DFT results

According to r2SCAN+rVV10, Cd1 Cu2 Se2 Sn1 Te2 (space group C2) has a mean atomic volume of 27 Å3/atom.
At the DFT (r2SCAN) level, In1 Mg1 Na2 (space group F-43m) shows a 300 K resistivity of 8-nm-wide square nanowires from r2SCAN, corrected for spin-orbit interaction where applicable of 34.3 uOhm cm, an electron Drude lifetime τD at room temperature from r2SCAN, with spin–orbit correction if any of 13.0 fs, a phonon contribution to the resistivity at 77 K from Ziman's formula with the r2SCAN functional and any spin-orbit coupling (SOC) correction of 2.90 uOhm cm, a plasma frequency (r2SCAN, with any SOC correction) of 5.00 eV, a r2SCAN phonon-limited temperature coefficient of resistivity α at room temperature with any correction for spin-orbit coupling of 0.350 % per K and a ratio of worst-direction to best-direction resistivity in r2SCAN, after any SOC correction of 1.00.
At the r2SCAN+rVV10 level, a (11-22) slab of Bi3 O1 Te3 (space group P63/m) shows a surface formation energy of 0.4 J m-2.
According to DFT (r2SCAN), the (101) surface of La2NiSb (space group Pnma) has a work function Φ of 3.5 eV.
At the hybrid DFT (HSE06) level, Be1 Cd1 Te2 (space group I-42d) (temperature: 300) shows a κph at room temperature along the most thermally conductive direction, from the BTE at the HSE06 level of 7.41 W m-1 K-1, a directionally averaged lattice thermal conductivity κL of the isotopically pure crystal at room temperature from the HSE06 phonon BTE of 7.29 W m-1 K-1, a τ_4ph⁻¹/τ_tot⁻¹ for heat-carrying phonons at room temperature (HSE06, Boltzmann equation) of 11.0 %, a phonon MFP at 50% of cumulative κL at room temperature from the HSE06 Boltzmann transport equation of 168.1 nm, a κ_lat (a axis, 300 K, HSE06 BTE) of 7.41 W m-1 K-1 and a bb component of the lattice thermal conductivity tensor at room temperature (BTE with HSE06 force constants) of 7.41 W m-1 K-1.
At the r2SCAN+rVV10 level, Br2 Pd1 Te1 (space group P-1) shows a magnetization M of 0.0 μ_B/atom.
According to DD-RSH-CAM with spin-orbit coupling, Cd2 Se4 Sn1 (space group I-4) has a calculated bandgap difference (lowest direct − fundamental, DD-RSH-CAM) of 0.00 eV.
At the DFT (r2SCAN) level, La4Ir3Ge (space group Pmm2) shows an E_form of -0.8 eV/atom.
At the r2SCAN with the gap of HSE06, with independent particles level, brannerite-type copper metavanadate (space group C2/m) (gap: HSE06, wavelength: 193, period: 100, width: 30, height: 200) shows an optical constant n of the film at a wavelength of 193 nm of 2.38 and a k (film, λ = 193 nm) of 1.52.
At the r2SCAN+rVV10 level, a (101) slab of dipotassium oxalate (K2C2O4) (space group Pbam) shows a surface formation energy of 0.4 J m-2.
According to r2SCAN+rVV10, a (110) slab of In7 Te1 (space group Fm-3m) has a surface formation energy of 0.3 J m-2.
According to DFT (r2SCAN), Cd2 Te3 Zn1 (space group Cc) has an ion-clamped dielectric constant (r²SCAN) of 7.68.
At the AMSET without the carriers' screening of phonons (r2SCAN's bands fitted to HSE06's, with spin-orbit coupling) level, Ga4 Se3 Te1 (space group P63mc) shows an n-type carrier mobility at room temperature computed with AMSET of 600 cm²/(V s), a peak n-type thermoelectric power factor S²σ at room temperature from AMSET of 6.7 μW/(cm K²), an n-type Seebeck coefficient S (10¹⁹ cm⁻³, 300 K, AMSET) of -118 uV/K, a peak n-type ZT at room temperature with an assumed lattice thermal conductivity of 0.13, a μe (AMSET, 300 K, second-best axis) of 639 cm²/(V s) and a polar optical phonon scattering rate of electrons in the pure crystal at room temperature of 17.0 per ps.
At the r2SCAN+rVV10 level, I1 Pd1 Te1 (space group P42/mmc) shows an E_form of -0.3 eV/atom.
According to Boltzmann equation in r2SCAN, cubic hafnium(IV) nitride has a max-to-min anisotropy ratio of the phonon thermal conductivity at room temperature from r²SCAN BTE calculations of 1.00, a minimum over directions of the lattice thermal conductivity κl at room temperature from r2SCAN Boltzmann transport of 6.77 W m-1 K-1 and a mean fractional phonon linewidth ⟨Γ/ω⟩ at room temperature from r²SCAN of 1.4 %.
At the DFT (r2SCAN) level, Fe1 La3 O6 (space group Cmc21) (remark: without scattering by spins) shows a κL along a at room temperature (BTE, r2SCAN) of 2.95 W m-1 K-1, a κ_lat,b (300 K, BTE, r2SCAN) of 2.47 W m-1 K-1, a lattice thermal conductivity along the c axis at room temperature (BTE, r2SCAN) of 3.99 W m-1 K-1, a directionally averaged lattice thermal conductivity κl at room temperature for a monoisotopic composition (Peierls–Boltzmann equation, r2SCAN) of 3.14 W m-1 K-1 and a max. principal κL (300 K, BTE, r2SCAN) of 3.99 W m-1 K-1.
According to DFT (r2SCAN), a (001) slab of scheelite-type gadolinium vanadate has a surface formation energy of 0.8 J m-2.
According to r2SCAN+rVV10, the (102) surface of KBaAg2Te4 (space group I4mm) has a surface formation energy of 0.5 J m-2.
According to a thermal average over PBEsol's bands (fitted to HSE06's, with spin-orbit coupling), CdAlSbTe (space group R3m) has a conductivity effective mass of holes from the HSE06 band structure of 0.362 m_e.
At the DFT (r2SCAN) level, Cu3 In1 Te4 (space group P-4m2) shows a mean atomic volume of 28 Å3/atom.
According to r2SCAN, for the best-conducting or the mean polarisation, Pu1 Rh2 Si2 (space group I4/mmm) (remark: above a zero of ε1 at 0.21 eV that is too damped to count) has a lowest plasmon energy (best-conducting or mean polarization) of 17.33 eV.
At the Eliashberg theory (on r2SCAN's linear response, with PBEsol's spin-orbit correction) level, Hf5 N4 (space group R-3m) shows a Sommerfeld constant from r2SCAN with any spin-orbit coupling correction included of 19.91 mJ/(mol K²), a superconducting transition temperature from anisotropic Eliashberg theory in r2SCAN, including any correction for spin-orbit coupling of 10.9 K, an electron-phonon interaction constant λ of 0.97, a Tc from the isotropic Eliashberg equations using r2SCAN with any SOC correction applied of 10.4 K, a superconducting gap variation across the Fermi surface (r2SCAN, SOC-corrected where applicable) of 33 % and a clean-limit λL (r2SCAN, SOC-corrected where applicable) of 81 nm.
According to r2SCAN+U, iron dititanate (FeTi2O5) (space group Cmcm) has a Λ50 (r2SCAN+U phonon BTE, 300 K) of 52.3 nm, a four-phonon contribution to the total scattering rate of heat-carrying phonons at room temperature (BTE, r2SCAN+U) of 8.5 % and a proportion of r2SCAN+U κ_lat remaining with grain-boundary scattering in 50 nm grains at room temperature of 54.7 %.
According to DFT (r2SCAN), Bi2 Ca1 Se4 (space group Pnma) (temperature: 300) has a max. principal κL (300 K, BTE, r2SCAN) of 0.91 W m-1 K-1, a directionally averaged lattice thermal conductivity κl at room temperature for a monoisotopic composition (Peierls–Boltzmann equation, r2SCAN) of 0.65 W m-1 K-1, a τ_4ph⁻¹/τ_tot⁻¹ for heat-carrying modes (r2SCAN-BTE, T = 300 K) of 9.3 %, a mean free path above which phonons carry half of the heat at room temperature (Boltzmann transport, r²SCAN) of 5.4 nm, a κL along a at room temperature (BTE, r2SCAN) of 0.51 W m-1 K-1 and a κ_lat,b (300 K, BTE, r2SCAN) of 0.91 W m-1 K-1.
According to r2SCAN with the coupling to phonons, B2 Hf1 Tc1 (space group Pnma) has a r2SCAN Sommerfeld coefficient of 4.95 mJ/(mol K²).
At the AMSET without the carriers' screening of phonons (r2SCAN's bands fitted to HSE06's, with spin-orbit coupling) level, Cu2InGaTe4 (space group I-4) shows an AMSET hole drift mobility at T = 600 K of 93 cm²/(V s), a (S²σ)_max for hole doping (AMSET, T = 600 K) of 27.1 μW/(cm K²), a p-type Seebeck coefficient S (10¹⁹ cm⁻³, 600 K, AMSET) of 351 uV/K, a p-type zT_max at 600 K for an assumed κ_lat of 0.92, a hole drift mobility along the second-best axis at T = 600 K from AMSET of 89 cm²/(V s) and an intrinsic hole–polar-phonon scattering rate at 600 K of 36.3 per ps.
According to r2SCAN+rVV10, a (104) slab of Ag2 La1 Sb2 (space group P4/nmm) (remark: perhaps lowered by a distortion) has a surface formation energy of 0.6 J m-2.
At the DFT (r2SCAN) level, Hg2CdSe3 (space group Imm2) (temperature: 300, grain: 20) shows a τ_4ph⁻¹/τ_tot⁻¹ for heat-carrying modes (r2SCAN-BTE, T = 300 K) of 44.8 % and a mean free path above which phonons carry half of the heat at room temperature (Boltzmann transport, r²SCAN) of 7.6 nm.
At the DFT (r2SCAN) level, Al1 Rb6 Sb3 (space group P21/m) (temperature: 300, carriers: electrons, doping: 19) shows a μe (AMSET, 300 K, second-best axis) of 68 cm²/(V s), a POP share of the total electron scattering rate at room temperature (pure crystal) of 99 %, a polar optical phonon scattering rate of electrons in the pure crystal at room temperature of 113.4 per ps, an electron drift mobility μ computed using AMSET at a carrier density of 10¹⁹ cm⁻³ and 300 K of 141 cm²/(V s), an electrical conductivity at an electron concentration of 10¹⁹ cm⁻³ and 300 K (AMSET) of 226 S/cm and an AMSET power factor at room temperature and optimal electron doping along the most favourable axis of 6.3 μW/(cm K²).
At the DFT (r2SCAN) level, Au1 Ge1 Y2 (space group Amm2) shows a bulk modulus of 87 GPa.
According to r2SCAN+rVV10, a (01-15) slab of In3 Se2 (space group R-3m) has a surface formation energy of 0.4 J m-2.
At the r2SCAN+rVV10 level, the (001) surface of Sc2NiAs (space group P21/m) shows a surface formation energy of 1.5 J m-2.